First-principles data

1. α-cristobalite SiO2(101) with 4.9 single silanols per nm², etch step (*CH2)2(*O)SiF + HF(g) → (*CH2)2SiF2 + *OH (HF breaking the Si-O back bond; CH2 in place of two of the site's O neighbours), 1.63 nm² cell: RPBE//r2SCAN+rVV10 (remark: r2SCAN+rVV10 missed its lab check on barriers) ΔE‡ relative to the adsorbed reactants 1.99 eV, E(TS) − E(separated reactants) 1.63 eV, reverse barrier height 1.43 eV
2. clean Si(001)-2×1, strained by −3.0% in its plane, reaction As (adatom) + Si (top layer) → As (top layer) + Si (adatom) (an adatom's exchange into the top layer), 2.22 nm² cell: r2SCAN+rVV10 (remark: not checked against measurements; a bare dimer is flat rather than buckled in some state) reaction barrier 1.13 eV, activation energy of the reverse reaction 1.10 eV, effective energy barrier (largest climb from any state to any later state on the path) 1.13 eV
3. clean Si(001)-(2×1) apart from the reaction site, reaction PHC(CH3)3* → PC(CH3)3* + H* (decomposition of an adsorbed fragment; the group's H moves to a surface Si atom that is three or more bonds from its site, and its P atom bonds to a surface Si atom that is two bonds from its site) at the two atoms of one dimer (Si-PHC(CH3)3 and Si-H), surface cell area 2.36 nm²: rev-vdW-DF2//r2SCAN+rVV10 (remark: r2SCAN+rVV10 missed its lab check on barriers) reaction barrier 0.91 eV, activation energy of the reverse reaction 1.22 eV
4. H-covered Si₀.₅Ge₀.₅(100) surface (2×1, 1 H on each dimer atom), etch step (*Ge)(*Si)Si(OH)2 + H2O(g) → (*Si)Si(OH)3 + *GeH (H2O breaking the Si-Ge back bond; once the site has reacted with 1 H2O), at the Si that starts bonded to O at 1.64, O at 1.65, Si at 2.36 and Ge at 2.40 Å, whose 2.40 Å bond breaks, 1.22 nm² cell: HSE06-D3(BJ)//r2SCAN+rVV10 (remark: r2SCAN+rVV10 missed its lab check on barriers; one random arrangement of the alloy) ΔE‡ relative to the adsorbed reactants 1.15 eV, E(TS) − E(separated reactants) 0.69 eV, reverse barrier height 1.22 eV